Computed values

B-on-Si defect in atomic layer 3 (site 2, next to 4 Si atoms) of the Si/amorphous Ti0.50Si0.50 junction, sample 1
functional: HSE06 + SOC
segregation energy relative to the bulk: -1.03 eV
electron SBH shift: 0.326 eV

F2(HO)Si-OCF3
functional: MP2 (Psi4)
energy required to break the Si-O bond: 6.150 eV

P hopping along Si⁰-Si²⁺-O at a Si(001)/SiO2 interface, model B (entry 29: Si-Si 2.36 Å, Si-O-Si 143°)
functional: HSE06 (CP2K, on relaxed structures, arrangements: 3)
energy change ΔE of the diffusion jump: -0.08 eV

oxygen on the Pt(111)-supported Rh monolayer following 30 L O2 exposure at 400 K
functional: kinetic Monte Carlo on BEEF-vdW (VASP)
surface coverage of O atoms: 0.53 ML

atomic oxygen on the Re monolayer supported on Tc(0001)
functional: the mean of r2SCAN and BEEF-vdW
adsorption energy E_ads of O at 1/4 monolayer: -3.43 eV
adsorption energy E_ads of the O added between 1/4 and 1/2 ML: -3.36 eV
adsorption energy of oxygen on increasing the coverage from 1/2 to 1 ML: -2.89 eV
work-function change Δφ at 1/4 monolayer: 0.16 eV
ν(O–surface) at 1/4 ML coverage: 546 cm-1
energy cost of switching the first and second atomic layers with O on the surface: -0.21 eV/atom

Σ13(134) Mo grain boundary with C at interstitial site 1
functional: r2SCAN (CP2K, on a learned potential's structure, transmission mesh ang: 130)
specific resistance AR: 0.801 fΩ m²

oxygen adsorbed on a single atomic layer of cobalt on nickel (111) subjected to -2% strain
functional: r2SCAN (our DFT code, four layers)
adsorption energy E_ads of O at 1/4 monolayer: -2.70 eV
adsorption energy E_ads of the O added between 1/4 and 1/2 ML: -1.59 eV

B jump across Si(II)-O-Si(IV) bridge no. 27 (bond angle 161°) in model A of the SiO2/Si(001) interface with total charge +1
functional: HSE06 hybrid DFT
energy of formation relative to the atom in the silicon crystal and an identically charged host: 1.31 eV
migration energy: 2.02 eV